oxygen vacancy with incorporated nitrogen near the interface of amorphous SiO2 on amorphous InGaZnO4, model 2, 6.6 Å into the amorphous InGaZnO4 from interface 1 | TASK (remark: one site in one model; shallow levels aren't counted; the passivant doesn't stay bonded at the defect; the defect moves or rebonds away from this site; includes a wider rearrangement of the stack; a more oxidized form may be more stable) | stable charge with the Fermi level at the VBM of amorphous InGaZnO4: 5 e
Zn_Al defect near the interface between amorphous Al2O3 and the amorphous InGaZnO4 beneath it, 2.0 Å into the amorphous Al2O3 from interface 2, at a site bonded to 4 O | HISS (remark: one site in one model; shallow levels aren't counted) | stable charge with the Fermi level at the VBM of amorphous InGaZnO4: 1 e | stable charge with the Fermi level at the CBM of amorphous InGaZnO4: -1 e